The etch step (*Si)2(*SiH)SiH + HF(g) → (*Si)2(*SiH)SiF + H2(g) (HF replacing H) on dimer-reconstructed Si(100)-(2×1) surface with each dimer atom capped by one H (1.18 nm² cell) was studied in ωB97M-V//r2SCAN+rVV10 (remark: not checked against measurements), where its energy of adsorption before the reaction step (negative if bound) equals -0.21 eV, its reaction energy from the separated reactants to the separated products equals -0.94 eV, its reaction energy to the adsorbed products, referenced to the separated reactants, excluding desorption equals -1.01 eV and its product desorption energy equals 0.07 eV.
Within rev-vdW-DF2//r2SCAN+rVV10, the reaction O-SiHMe(OEt)* + H2O → O-SiHMe(OH)* + EtOH (co-reactant's ligand exchange; following O-H* + SiHMe(OEt)2 → O-SiHMe(OEt)* + EtOH; the grafted Si is bonded to one O of the surface) on amorphous SiO2 surface bearing 4.1 OH groups per nm² (1.45 nm² cell) (remark: not checked against measurements; one patch of a glass that a learned potential made) is found to have an energy of adsorption before reaction, with negative values for bound states of -0.45 eV, a reaction energy from separated reactants to separated products of 0.27 eV, an E(separated products, best site found) − E(separated reactants) of 0.21 eV, a reaction energy to the adsorbed product state, referenced to the separated reactants, before desorption of -0.15 eV and a desorption energy of the gaseous product of 0.42 eV.